At the PBEsol level, Al_Si in tetragonal WSi₂ (sublattice concentration 1/18) (remark: doubtful) shows a density of states within about 0.4 eV of the Fermi level of 0.161 states/eV per atom.
At the rSCAN level, a neutral Mg vacancy in Li2Mg (space group Cmcm) (36-atom cell, Li-rich) (remark: doubtful: it includes the strain energy of another functional's geometry) shows a formation energy of 0.54 eV.